With HSE06 hybrid DFT, we obtain for CsY(SeO4)2 in P-3 a calculated bandgap energy of 6.28 eV.
Calculations on Be2(BO3)Cl in R-3c with HSE06 hybrid DFT yield a calculated bandgap energy of 7.40 eV.
With HSE06 hybrid DFT, we obtain for Ca₂Mn₂C₂N in C2/m, #12 a calculated bandgap energy of 0.00 eV.
With HSE06 hybrid DFT, we obtain for the yttrium iron neptunium oxide Y₂FeNpO₈ in Cmmm, #65 a calculated bandgap energy of 2.67 eV.
Calculations on the bismuth indium telluride BiInTe in Pnma, #62 with HSE06 hybrid DFT yield a calculated bandgap energy of 0.96 eV.
With HSE06 hybrid DFT, we obtain for Cs3La2PuTe6 in C2/m a calculated bandgap energy of 1.92 eV.
With HSE06 hybrid DFT, we obtain for OsCl₂F₃ in P1̄, #2 a calculated bandgap energy of 2.56 eV.
Calculations on the cesium indium chromium fluoride Cs₂InCrF₆ in Fm3̄m, #225 with HSE06 hybrid DFT yield a calculated bandgap energy of 4.49 eV.
Calculations on the rubidium copper selenide RbCuSe₄ in P2₁2₁2₁, #19 with HSE06 hybrid DFT yield a calculated bandgap energy of 1.84 eV.
Calculations on LiNdP₄N₈ in Pnma, #62 with r2SCAN meta-GGA (remark: 4f levels left out) yield a calculated bandgap energy of 3.91 eV.
With HSE06 hybrid DFT, we obtain for the thallium americium fluoride TlAm₂F₈ in C2/m, #12 a calculated bandgap energy of 0.00 eV.
With r²SCAN+rVV10, we obtain for C8H19AlCl2N2 in P21 a calculated bandgap energy of 4.45 eV.
Calculations on CrSiSe₃ in R3̄, #148 with HSE06 hybrid DFT yield a calculated bandgap energy of 2.06 eV.
Calculations on the strontium calcium arsenide SrCa₂As₂ in P3̄m1, #164 with HSE06 hybrid DFT yield a calculated bandgap energy of 2.16 eV.
Calculations on Sr₅Si₂N₆ in C2/c, #15 with r2SCAN meta-GGA yield a calculated bandgap energy of 1.83 eV.
With HSE06 hybrid DFT, we obtain for MgAl2Te4 in I-42m a calculated bandgap energy of 2.27 eV.
With HSE06 hybrid DFT, we obtain for Fr2NaYbI6 in Fm-3m a calculated bandgap energy of 1.42 eV.
Calculations on TiGaGe in Cmcm with r2SCAN meta-GGA yield a calculated bandgap energy of 0.00 eV.
Calculations on the platinum tin sulfide PtSnS in P2₁3, #198 with HSE06 hybrid DFT yield a calculated bandgap energy of 1.13 eV.
Calculations on Ba2AmS6 in P42/nmc with HSE06 hybrid DFT yield a calculated bandgap energy of 0.81 eV.
With HSE06 hybrid DFT, we obtain for Tl₂HfSb₂O₆ in C2/m, #12 a calculated bandgap energy of 1.34 eV.
Calculations on Ag(BF4)2 in C2/m with HSE06 hybrid DFT yield a calculated bandgap energy of 2.99 eV.
With HSE06 hybrid DFT, we obtain for the copper zinc cobalt fluoride CuZnCoF₆ in C2/c, #15 a calculated bandgap energy of 3.33 eV.
Calculations on Sr2FeN2 in C2/m with HSE06 hybrid DFT yield a calculated bandgap energy of 1.44 eV.